Computed values

## rhombohedral K3Bi3UTe8 (potassium bismuth uranium telluride) in R-3m, no. 166
r2SCAN+rVV10 results
mean atoms-in-molecules (AIM) basin volume for K: 23.1 Å3
mean atoms-in-molecules (AIM) basin volume for Bi: 26.4 Å3
mean atoms-in-molecules (AIM) basin volume for U: 23.1 Å3
mean atoms-in-molecules (AIM) basin volume for Te: 49.2 Å3

## Y2Co2Zn in P4/mbm
r²SCAN results
principal component of the electric field gradient at the yttrium site: 5.26 ×10²¹ V/m²
EFG asymmetry (Y): 0.12
principal component of the electric field gradient at the cobalt site: 1.77 ×10²¹ V/m²
EFG asymmetry (Co): 0.49
absolute value of the nuclear quadrupole coupling constant of cobalt: 18.0 MHz
highest nuclear quadrupole resonance frequency of cobalt: 3.76 MHz